Calculated properties

r2SCAN run on ScGeSi [Cmcm] finished: bulk elastic modulus = 90 GPa
r2SCAN+rVV10 run on Ga₄SiSb₂Se [I-42m] finished: magnetic moment per atom = 0.00 μ_B/atom
an optimally tuned hybrid (PBE-based) run on GaAl₃N₄ [Cm] finished: SR exact-exchange weight from optimal tuning = 30.1 %, Wannier function spread (tuning orbital) = 1.33 Å²
AMSET without the carriers' screening of phonons (r2SCAN's bands fitted to HSE06's, with spin-orbit coupling) run on Ba₂(CN₂)F₂ [Cmce], temperature: 900, bands: hse06, carriers: holes, doping: 19 finished: hole mobility at 900 K (AMSET) = 0.0 cm²/Vs, second-best-axis μ_p at 900 K computed with AMSET = 0.0 cm²/Vs, POP share of the total hole scattering rate at 900 K (pure crystal) = 96 %, intrinsic hole–polar-phonon scattering rate at 900 K = 2267.3 per ps, hole mobility at p = 10¹⁹ cm⁻³ and 900 K (AMSET) = 0.0 cm²/Vs, electrical conductivity σ computed with AMSET for 10¹⁹ cm⁻³ hole doping at 900 K = 0.00 S/cm